DFT results

[LAK ΔSCF on r2SCAN geometries] amorphous In-Ga-Zn oxide (In:Ga:Zn = 5:1:3), O atom (neighbours Ga at 1.82 Å (which has 4 O), In at 2.18 Å (6 O), In at 2.21 Å (6 O); 2.76 Å from the defect) at an O vacancy (charge 0; the missing O was bonded to 2 In and 1 Zn; nearest metals In at 1.4 Å, In at 2.1 Å, Zn at 2.2 Å, In at 3.2 Å and Zn at 3.3 Å) (remark: not checked against measurements; a learned potential made the glass): ΔEB(O 1s) with respect to the pristine-film O average = 0.21 eV
[r2SCAN meta-GGA] Fd-3m Si with [B_Si] = 1.5×10²¹ cm⁻³ (3.12% of lattice sites), regularly spaced neutral dopants, constrained to the pristine r2SCAN cell, no SO coupling (remark: the same calculation in HSE06 missed its lab check): calculated doping-induced band gap change between the host-like band edges = -0.017 eV
[PBEsol ΔSCF on r2SCAN+rVV10 geometries] clean Ir(111), Si atom (in Cl2Si; bonded to 2 Cl, and to 3 Ir of the surface) of reacted SiHCl3 (split into Cl2Si (on Ir), H (on Ir) and Cl (on Ir)), adsorbate coverage of 0.98 per nm² (remark: not checked against measurements; other products may be lower): Si 2p3/2 binding energy shift vs. gaseous SiHCl3 (reference Si bonded to H and 3 Cl) after adding the work function of the surface without the adsorbate = -2.95 eV
[r2SCAN+rVV10//rev-vdW-DF2] CHCHCCHCH on Ni-terminated delta-Ni2Si(100) (axes b < a < c) (remark: the same calculation in rev-vdW-DF2 missed its lab check): ΔEf [CH4(g)/H2(g) reference] = 6.09 eV
[ωB97M-V//ωB97X-D3(BJ)] the gas-phase ion-pair formation e⁻ + GeF3Cl → GeF3⁺ + Cl⁻ + e⁻ (remark: not checked against measurements): thermodynamic threshold energy at 0 K = 10.49 eV
[r2SCAN meta-GGA] amorphous In-Ga-Zn oxide (In:Ga:Zn = 2:1:3), In atom (neighbours O at 2.11, 2.12, 2.13, 2.13, 2.33 and 2.35 Å; nearest metal Ga at 3.06 Å; 3.94 Å from the defect) at interstitial H (charge 0; as H on metal; nearest metals Zn at 1.6 Å, Zn at 1.7 Å, Zn at 1.9 Å, Zn at 3.2 Å and Zn at 3.2 Å) (remark: a learned potential made the glass; the structure isn't a minimum in HSE06; this method's Ga and In couplings were 30 to 70% too small in two measured radicals; the isotropic part lacks core polarization; this form is never the stable one in HSE06): A_iso(¹¹⁵In) = -78.0 MHz, ¹¹⁵In hyperfine coupling tensor principal component (smallest in magnitude) = -70.0 MHz, principal hyperfine parameter Aii of ¹¹⁵In (second largest in magnitude) = -81.0 MHz, principal hyperfine parameter Aii of ¹¹⁵In (largest in magnitude) = -83.0 MHz
[LAK with a full core hole on r2SCAN geometries] a-InGaZnO (In:Ga:Zn = 10:1:1), O atom (of a hydroxyl; neighbours In at 2.24 Å (which has 5 O), In at 2.29 Å (6 O), In at 2.34 Å (6 O); H at 0.974 Å; 0.97 Å from the defect) at interstitial H (charge +1; as a hydroxyl; nearest metals In at 2.6 Å, In at 2.7 Å, In at 2.8 Å, Ga at 3.0 Å and In at 3.2 Å) (remark: such values missed their lab check; a learned potential made the glass): shift in the O K-edge absorption threshold with respect to the same atom without the defect = 2.35 eV, change in oxygen K-edge X-ray absorption centroid energy from that of the same atom without the defect = 0.87 eV
[r2SCAN with spin–orbit coupling + Boltzmann transport] L12 NbRu3 (Pm-3m) (remark: the same calculation in r2SCAN missed its lab check; the mean free path is too short for Boltzmann transport to be reliable): intrinsic (phonon-limited) resistivity ρ at 295 K = 13.2 uOhm cm, intrinsic (phonon-limited) resistivity ρ at 373 K = 17.1 uOhm cm, intrinsic (phonon-limited) resistivity ρ at 673 K = 32.1 uOhm cm